First-principles data

Formula, Space group, Case, Theory, Remark, Result
"MoOI3* on O-precovered Mo(110), 8.0 O nm⁻²", -, slab cell with a surface area of 1.12 nm², RPBE//rev-vdW-DF2, "the same calculation in rev-vdW-DF2 missed its lab check on clean surfaces; the layer rearranges into a higher form than its reference, and a lower one may exist; an adsorbed state may be short-lived", change in adsorption energy relative to the clean surface (positive = weaker binding) 2.64 eV
GaF3(01-12) with one added GaF3 unit, -, "reaction Ga(CH3)* + F* + Al(CH3)3(g) → Ga(CH3)2* + AlF(CH3)2(g) at the added Ga atom (originally bonded to 6 F), 2.01 nm² cell", r2SCAN+rVV10, not checked against measurements; a state may be metastable, energy of reaction for ligand uptake -0.83 eV
dissociative electron attachment to gas-phase YI2 yielding I⁻ and YI, -, -, B2GP-PLYP-D3(BJ)//ωB97X-D3(BJ), not checked against measurements, 0 K thermochemical limit for the reaction 0.80 eV
amorphous InGaZnO4 of low density (5.53 g/cm³), -, "O atom (bonded to 2 In and 1 Ga; 3.53 Å from the defect) at an O vacancy holding one H (charge +1; as H on metal; the missing O was bonded to 3 In and 1 Zn; nearest metals In at 1.8 Å, In at 2.5 Å, In at 2.8 Å, In at 2.9 Å and Zn at 3.0 Å)", r2SCAN meta-GGA, "not checked against measurements; a learned potential made the glass; without the cell's charged background, about 0.2 eV higher per unit of positive charge; with the core hole its sign may differ", initial-state contribution to the O 1s binding energy shift from the average over O atoms in the defect-free film 0.15 eV; initial-state chemical shift of the O 1s XPS binding energy from the same atom's defect-free value -0.12 eV
F-43m 3C-SiC with N impurities filling 3.7% of the C sites (N_N = 1.8×10²¹ cm⁻³), -, "neutral dopants arranged periodically, fixed undoped r2SCAN cell, without spin-orbit interaction", TASK on r2SCAN geometries, the same calculation in HSE06 missed its lab check, optical effective mass m*_opt from rigidly filling the undoped host's conduction band with as many electrons 0.356 m0; unscreened free-carrier plasma energy from rigid filling of the undoped host's conduction bands to the same electron concentration 2.63 eV
amorphous Al2O3 with 7.2 OH/nm², -, "reaction C3H9OSi* + H2 → C3H10OSi + H* at a full inhibitor layer of hexamethyldisilazane (bound by SiMe3(NHSiMe3) + H* → SiC3H9* + SiC3H11N; 2.7 per nm²), in-plane cell area 1.11 nm²", optB88-vdW//r2SCAN+rVV10, r2SCAN+rVV10 missed its lab check on layers' densities and losses; one patch of a glass that a learned potential made; the slab has a lower form, "ΔE‡ (from the adsorbed state) 1.77 eV; apparent activation energy relative to the separated reactants 1.69 eV; ΔE, separated reactants → adsorbed products 1.04 eV; overall reaction energy, separated reactants to separated products 2.39 eV; gaseous product desorption energy 1.35 eV"
gas-phase reaction Cu(P(CH3)3)Cp → CuCp + P(CH3)3, -, -, a collision-limit estimate on PBE0-D3(BJ) with Lindemann falloff, not checked against measurements, upper-limit log10 k (k in s⁻¹) at 300 °C with 100 Pa of N2 as bath gas -1.5
alpha-quartz SiO2, P3221, "Ge on Si's site next to a vacancy of O, charge -1, spin 1/2, about C1 symmetry, nucleus: O with 2 Si at 1.60 to 1.64 Å, 3.71 Å from the atom with the most spin", HSE06 hybrid DFT, "a lower, rearranged state exists", ¹⁷O hyperfine coupling (Axx + Ayy + Azz)/3 -64.5 MHz; ¹⁷O dipolar hyperfine coupling T (A∥ = a_iso + 2T) -9.41 MHz; ¹⁷O CQ -4.71 MHz; η 0.39; spin-up minus spin-down electron count in the atom's Voronoi cell 0.062 electrons; integrated s spin density inside the atomic PAW sphere 0.007 electrons
an O vacancy with added F near the interface of amorphous Al2O3 on amorphous InGaZnO4, -, 0.4 Å into the amorphous Al2O3 from interface 2, r2SCAN meta-GGA, one site in one model; includes a wider rearrangement of the stack; an unsure charge correction; a lower structure may be missing; not checked against measurements, "passivation reaction energy referenced to F2 molecules, with the Fermi level at mid-gap of amorphous InGaZnO4 (negative = exothermic) -3.50 eV; passivation energy relative to HF less 1/2 H2, EF at midgap of amorphous InGaZnO4 (negative if exothermic) -0.68 eV"
"(Zn, Ge)-codoped w-GaN with Zn on 16.7% and Ge on 16.7% of cation sites", -, "fully relaxed, single Ga32Zn8Ge8N48 SQS", r2SCAN+rVV10, not checked against measurements, squared thickness-mode coupling factor k_t² 1.3 %
hexagonal gallium nitride, -, "K substitutional on Ga, defect charge -2, conc. 1E20 cm-3, temp. 300 K, relaxation-time approx., w/o free-carrier scattering", HSE06 (partly with r2SCAN force constants) + T-matrix and Boltzmann transport, the same calculation in r2SCAN missed its lab check on dopants that give free carriers; the defect's scattering is probably a little low, vibrational frequency below which modes carry 50% of the phonon heat flux 2.0 THz; phonon mean-free-path threshold below which 50% of heat conduction occurs 660 nm
hafnon (hafnium silicate), -, "Si-on-Hf antisite, charge +1, spin 1/2, about C1 symmetry, nucleus: O with 2 Si at 1.69 to 1.79 Å and 1 Hf at 2.52 Å, 2.64 Å from the atom with the most spin", r2SCAN on HSE06 geometries, "a lower, rearranged state exists", ¹⁷O CQ -6.18 MHz; spin-up minus spin-down electron count in the atom's Voronoi cell 0.027 electrons
Ru(CH3)(CO)* → Ru(CO)* + CH3* on Ru(0001), -, -, rev-vdW-DF2, this method missed its lab check, Ea from the adsorbed reactant 0.49 eV
C, Fd-3m, "Mg on C's site next to O on C's site, charge -1, Cs symmetry, atom: the defect's O, with 2 C and 1 Mg as neighbours", PBEsol at r2SCAN's lattice, -, highest local vibrational mode (LVM) frequency with only this atom allowed to move 861 1/cm
neutral Be atom interacting with a neutral Ti atom in vacuum, -, for the lowest-energy unrestricted determinant found, scalar-relativistic r2SCAN, -, number of unpaired electrons (nα − nβ) at r = 0.3 Å 0.00; number of unpaired electrons (nα − nβ) at r = 0.35 Å 0.00; number of unpaired electrons (nα − nβ) at r = 0.4 Å 0.00; number of unpaired electrons (nα − nβ) at r = 0.45 Å 0.00; number of unpaired electrons (nα − nβ) at r = 0.5 Å 0.00; number of unpaired electrons (nα − nβ) at r = 0.6 Å 0.00
layer of adsorbed CO on silicon-terminated TiSi2 (111) with the C54 structure (Strukturbericht), -, slab cell with a surface area of 1.36 nm², RPBE//rev-vdW-DF2, not checked against measurements; the surface itself rearranges, integral adsorption energy per adsorbate at 8.8 nm⁻² (negative if bound) -0.30 eV; integral adsorption energy per adsorbate at 11.0 nm⁻² (negative if bound) -0.20 eV; integral adsorption energy per adsorbate at 13.2 nm⁻² (negative if bound) -0.05 eV
added Ge atom in a-Si3N4, -, EF − E_VBM = Eg/2, r2SCAN+rVV10 on r2SCAN geometries, not checked against measurements; a learned potential made the glass; no lower charge was tried; the guest binds to a flaw of the glass in some cells, most stable charge state 0.00 e
additional aluminum atom in an amorphous SiOCN matrix containing 11% hydrogen, -, EF − E_VBM = Eg/2, HSE06 on r2SCAN geometries, not checked against measurements; the glass is a bond-switching model, most stable charge state 1 e
nickel disilicide, "Fm-3m, cubic", "freestanding [110]-oriented nanowire, 0.47 nm in diameter,, wire stoichiometry Ni2Si3, 5 atoms in the 1D unit cell", r2SCAN meta-GGA, "this method missed its lab check on elements' work functions; magnetic here, unlike the bulk, perhaps spuriously", Φ 4.58 eV
beta-silicon nitride, -, "B substitutional on Si adjacent to an interstitial H atom, charge 0, C1 symmetry, atom: the defect's B, with 3 N as neighbours", r2SCAN meta-GGA, -, single-atom spring constant k_max along the stiffest direction with all other atoms clamped 37.1 eV/Å²; intermediate principal value of the onsite force-constant tensor Φii (all other atoms clamped) 32.1 eV/Å²; smallest eigenvalue of the on-site force-constant matrix with all other atoms held fixed 12.3 eV/Å²
atomic Cl on the unpassivated (-111) facet of m-HfO2, -, surface concentration 0.76E14 cm-2, RPBE-D3//r2SCAN+rVV10, not checked against measurements, adsorption energy (negative if bound) -1.31 eV; adsorption energy relative to ½ Cl2 -0.01 eV
removal of one neutral chlorine atom from SiCl2(CO)⁺ in vacuum to leave SiCl(CO)⁺, -, -, ωB97M-V//ωB97X-D3(BJ), not checked against measurements, fragmentation energy at 0 K 2.43 eV
elementary step H2O* + Cl* → HCl* + OH* on Al/Sc-terminated Al3Sc(111), -, -, harmonic transition-state theory on r2SCAN+rVV10//rev-vdW-DF2, the same calculation in rev-vdW-DF2 missed its lab check on barriers, "log10 of the site-normalized forward rate constant in s⁻¹ at unit coverages, 200 °C 2.6; log10 of the site-normalized forward rate constant in s⁻¹ at unit coverages, 300 °C 4.1; log10 of the site-normalized forward rate constant in s⁻¹ at unit coverages, 400 °C 5.1; log10 of the reverse rate coefficient in s⁻¹ per surface site at 300 °C, for unit coverages of the reacting species 8.7"
amorphous Ga2O3, -, "Ga atom (bonded to 5 O at 1.87 to 2.17 Å), defect-free, quenched sample 4", r2SCAN with semicore states, such values missed their lab check; a learned potential made the glass, gallium-71 quadrupolar coupling C_Q -21.6 MHz